DFT results

Compound  System  Theory  Remark  Segregation energy from the ninth atomic layer to the top atomic layer, with that site's H gone to the gas as ½ H2 (negative if favourable) [eV]
H-covered Si(001)-2×1  neutral Te atom on Si's site, 2.36 nm² cell  rev-vdW-DF2//r2SCAN+rVV10  r2SCAN+rVV10 missed its lab check  -1.47
H/Si(001)-(2×1) surface  neutral N atom on Si's site, cell area 2.36 nm²  r2SCAN+rVV10  this method missed its lab check  -1.37